Calculated properties

[r2SCAN] HfZn5 [Cmmm]: bulk modulus = 106 GPa
[r2SCAN+U] Tl2Fe(SO4)2·6H2O [P21/c]: bulk modulus = 27 GPa
[r2SCAN] orthorhombic ZrRuP [Pnma]: bulk modulus = 221 GPa
[r2SCAN+U] Fe2(SO4)3 [R-3]: bulk modulus = 52 GPa
[r2SCAN] ScTi2Cu6 [R-3m]: bulk modulus = 127 GPa
[r2SCAN+rVV10] triclinic AgV2F12 [P-1]: bulk modulus = 22 GPa
[r2SCAN] beta1-K2ThF6: bulk modulus = 50 GPa
[r2SCAN] monoclinic Zr2Au6Zn [C2/m]: bulk modulus = 147 GPa
[r2SCAN] orthorhombic La2Ru5B4 [Fmmm]: bulk modulus = 179 GPa
[r2SCAN] rhombohedral HfNbC2 [R-3m]: bulk modulus = 280 GPa
[r2SCAN] orthorhombic YbAuIn2 [Cmcm]: bulk modulus = 71 GPa
[r2SCAN] tetragonal ZnRuTaO6 [P4_2nm]: bulk modulus = 206 GPa
[r2SCAN] SrAu3Al4 [P4/mmm]: bulk modulus = 90 GPa
[r2SCAN+rVV10] orthorhombic BaCu2Te2 [Pnma]: bulk modulus = 55 GPa
[r2SCAN] tetragonal YSc2GeC [P4/mmm]: bulk modulus = 102 GPa
[r2SCAN+U] trigonal Sr3CeFe2O9 [P-3m1]: bulk modulus = 136 GPa
[r2SCAN] orthorhombic SrBi3CuS6 [Pmc2_1]: bulk modulus = 41 GPa
[r2SCAN] monoclinic La2Ru2Ga2B [C2/m]: bulk modulus = 78 GPa
[r2SCAN] hexagonal YTaB4 [P6/mmm]: bulk modulus = 233 GPa
[r2SCAN] orthorhombic La4Ga6O15 [Ima2]: bulk modulus = 130 GPa
[r2SCAN] tetragonal Mn2RhIr [I4/mmm]: bulk modulus = 198 GPa
[r2SCAN+U+rVV10] triclinic CoSiF6·6H2O [P-1]: bulk modulus = 18 GPa
[r2SCAN] Ba2CuAu4Ge3 [P-4m2]: bulk modulus = 75 GPa
[r2SCAN] orthorhombic Sc5As2Se2 [Cmce]: bulk modulus = 80 GPa
[r2SCAN] Ba2Ir2ZnSn3 [Cm]: bulk modulus = 61 GPa
[r2SCAN] LiIrB [Fddd]: bulk modulus = 173 GPa
[r2SCAN] monoclinic YRhAl11 [C2/m]: bulk modulus = 99 GPa
[r2SCAN] ScSe [P63/mmc]: bulk modulus = 87 GPa
[r2SCAN] orthorhombic Y2Ru4IrB4 [Fmmm]: bulk modulus = 204 GPa
[r2SCAN+rVV10] tetragonal Cs2CaMgAs2 [P-4m2]: bulk modulus = 25 GPa
[r2SCAN+U] Fe2Ti3Nb(PO4)6 [P1]: bulk modulus = 137 GPa
[r2SCAN] triclinic ordered SrHf0.25Zr0.75O3 [P-1]: bulk modulus = 162 GPa